Crystal & Symmetry & System & Method & Remark & Result & measured \\
\hline
magnesium orthostannate & Cmc2$_1$, orthorhombic & - & HSE06 & - & density 5.150 g/cm³; nearest-neighbor distance averaged over all atoms 2.050 angstrom; cell length a 3.000 angstrom; lattice constant b 9.905 angstrom; c-axis length 10.04 angstrom; average distance from Sn to its 6 nearest neighbors 2.073 angstrom & Mg2SnO4 (Fd-3m): density 4.74 g/cm³ \\
(110) Mg$_4$In$_3$Ga surface & P4/mmm, tetragonal & 6.8 Å slab & PBEsol & - & DOS near E$_F$ (about ±0.2 eV) 0.519 states/eV per atom & - \\
(001) AuIn surface & Cmcm, orthorhombic & 6.4 Å slab & r²SCAN & - & nearest-neighbor distance averaged over all atoms 2.814 angstrom; z$_{max}$ − z$_{min}$ of the slab's atomic positions 4.415 angstrom; smallest interatomic separation 2.783 angstrom & - \\
In$_4$HgTe$_3$ & P2/c, monoclinic & - & PBEsol & - & bulk modulus B$_0$ 40 GPa & - \\
In4Se3S & Pm & - & LDA & - & hole effective mass (harmonic mean over directions) 0.129 m_0 & - \\
(11$\bar{2}$0) HgAsP surface & R3m, rhombohedral & 10.2 Å slab & LDA & - & electron affinity 4.62 eV & - \\
RhPt$_2$Zn & R$\bar{3}$m, rhombohedral & - & vdW-DF-cx & - & net magnetization 0.14 μB/atom & - \\
CuI$_2$O$_6$ & P2$_1$, monoclinic & F$_\text{O}$ (site 3 of 6), 1 in every 24 substituted & r2SCAN+rVV10 & doubtful: it includes the strain energy of another functional's geometry & ΔE$_{sub}$ -0.56 eV & - \\